{"formula": "PtCrO2", "sg": "C2/m", "case": "-3% uniaxial strain along [001]", "xc": "PBE", "first-shell Cr bond distance (max.) [angstrom]": 1.979, "mean lateral strain ε_lat [%]": 1.263}